First-principles data

| compound | theory | Ta-C separation at the saddle point for the dissociating bond [angstrom] | imaginary frequency of the transition state (magnitude, rigid slab) [cm⁻¹] | net Bader charge of the adsorbate at the transition state [e] | ZPE correction to Ea,fwd [eV] |
|---|---|---|---|---|---|
| surface reaction Ta(CH3)(NH)Cl* → Ta(NH)Cl* + CH3* on the N termination of ε-phase TaN(10-11) | rev-vdW-DF2 | 3.05 | 170 | -0.74 | -0.01 |